Simulation summary

We ran r²SCAN on a neutral Al vacancy (next to 10 Al) in LaRhAl11 (P-1) (26-atom cell) and found that its near-Fermi-level density of states (DOS, window half-width ≈ 0.4 eV) is 0.372 states/eV per atom.
We ran GGA-PBEsol on trigonal Hf$_{6}$GeAs$_{2}$ (P31m) and found that its near-Fermi-level density of states (DOS, window half-width ≈ 0.4 eV) is 0.452 states/eV per atom.
We ran r2SCAN+rVV10 on the V$_{Ge}^{0}$ defect (site 2 of 2) in monoclinic Co$_{7}$PdSi$_{2}$Ge$_{2}$ (Pm) (24-atom supercell) and found that its near-Fermi-level density of states (DOS, window half-width ≈ 0.4 eV) is 0.580 states/eV per atom, its spin polarization near the Fermi level is -41.59 %, its total spin magnetic moment of the cell is 16.29 Bohr magnetons and its largest atomic spin magnetic moment is 1.784 Bohr magnetons.
When a neutral Ti vacancy in TiIrGe (Pnma) (24-atom cell) is calculated with GGA-PBEsol, the near-Fermi-level density of states (DOS, window half-width ≈ 0.4 eV) is 0.626 states/eV per atom.
When the Sr$_{La}^{0}$ defect (site 1 of 2) in monoclinic La$_{3}$Sr$_{3}$Si$_{4}$ (C2) (30-atom supercell) is calculated with r2SCAN+SOC, the near-Fermi-level density of states (DOS, window half-width ≈ 0.4 eV) is 0.619 states/eV per atom.
When a neutral Cu-on-Ge antisite (site 1 of 3) in Ca2Cu3AlGe4 (P-4m2) (30-atom cell) is calculated with HSE, the near-Fermi-level density of states (DOS, window half-width ≈ 0.4 eV) is 0.218 states/eV per atom.
When the Cu$_{Ta}$ defect in cubic Ta (Im$\bar{3}$m) (1 of 32 replaced) is calculated with HSE (remark: doubtful), the near-Fermi-level density of states (DOS, window half-width ≈ 0.4 eV) is 0.981 states/eV per atom.
When triclinic TaZr$_{5}$Hf$_{2}$N$_{8}$ (P1) is calculated with r2SCAN+D3(BJ)-ATM, the near-Fermi-level density of states (DOS, window half-width ≈ 0.4 eV) is 0.263 states/eV per atom.
We ran r2SCAN+SOC on Ge substituting for Bi in Sc4C2Bi (R-3m) (1 in 4) and found that its near-Fermi-level density of states (DOS, window half-width ≈ 0.4 eV) is 0.520 states/eV per atom.
When the Ni$_{Al}$ defect in θ-CuAl$_{2}$ (x_Ni = 3.12%) is calculated with HISS, the near-Fermi-level density of states (DOS, window half-width ≈ 0.4 eV) is 0.272 states/eV per atom.
We ran GGA-PBEsol on the I$_{Te}$ defect in orthorhombic SnCdCu$_{2}$Se$_{2}$Te$_{2}$ (Fmm2) (1 of 8 replaced) (remark: doubtful: the average over energy may be far from the value at the Fermi level itself, and can even change the other way) and found that its near-Fermi-level density of states (DOS, window half-width ≈ 0.4 eV) is 0.183 states/eV per atom.
We ran r2SCAN+SOC on Pb substituting for Bi in BaPd4BiP2 (P4/mmm) (1 in 4) and found that its near-Fermi-level density of states (DOS, window half-width ≈ 0.4 eV) is 0.597 states/eV per atom.
We ran r²SCAN on the Ag$_{P}^{0}$ defect in triclinic AgRhP$_{2}$O$_{8}$ (P$\bar{1}$) (36-atom supercell) and found that its near-Fermi-level density of states (DOS, window half-width ≈ 0.4 eV) is 0.265 states/eV per atom, its spin polarization near the Fermi level is -5.03 %, its total spin magnetic moment of the cell is 2.026 Bohr magnetons and its largest atomic spin magnetic moment is 0.599 Bohr magnetons.
When trigonal NbTa$_{2}$Hf$_{3}$C$_{6}$ (P$\bar{3}$m1) is calculated with vdW-DF2, the near-Fermi-level density of states (DOS, window half-width ≈ 0.4 eV) is 0.305 states/eV per atom.
We ran r²SCAN on the Ta$_{Mo}$ defect in cubic Mo$_{4}$HfSc (F$\bar{4}$3m) (1 of 16 replaced) and found that its near-Fermi-level density of states (DOS, window half-width ≈ 0.4 eV) is 0.842 states/eV per atom.
When tetragonal Ni$_{2}$Ir (I4/mmm) is calculated with DFT-LDA, the near-Fermi-level density of states (DOS, window half-width ≈ 0.4 eV) is 1.712 states/eV per atom.